Calculated properties

- hexagonal BaZrSe3: r2SCAN D_calc 5.33 g/cm^3, E_hull (compound itself excluded from the hull) 69 meV/atom, cohesive energy 4.94 eV per atom